Simulation summary

When Cu2YMg (Fm-3m) is calculated with SevenNet-l3i5 (machine-learned potential), the E_f is -0.21 eV atom⁻¹.